Simulation summary

| crystal | symmetry | case | method | remark | heat of formation [eV/atom] |
|---|---|---|---|---|---|
| trigonal MgZn₃SeTe₃ | P3m1 | - | PET-MAD-S 1.6 (machine-learned potential) | - | -0.74 |
| tetragonal HfZrTi₂O₈ | P4̄2m | - | SevenNet-l3i5 (machine-learned potential) | - | -3.11 |
| hexagonal La₃CuSiSe₇ | P6₃ | - | PET-MAD-S 1.6+D3(BJ) (machine-learned potential) | - | -1.71 |
| monoclinic Ge₂H₂Cl₄ | P2₁/c | - | DFT (LDA) | - | -0.81 |
| monoclinic Y₂FeMoCSi₂ | Cm | - | DFT-r2SCAN | - | -0.60 |
| V3MoC4 | Imma | - | DFT-r2SCAN | - | -0.42 |
| orthorhombic AgAu₃Al₄O₈ | Imm2 | - | DFT-r2SCAN | - | -2.17 |
| tetragonal CoNiAgAl₃ | I4/mmm | I4/mmm site ordering, fraction of unlike pairs = 80% | TM | doubtful: it includes the strain energy of another functional's geometry | -0.41 |